RPBE gives boundary diffusion of the substitutional-Ag/Ni-site-vacancy pair along the Σ3 (111) symmetric tilt boundary with [1-10] tilt axis in CsCl-type NiAl (remark: not checked against measurements) an E_seg relative to the same defect in bulk NiAl (negative = bound) of -0.86 eV.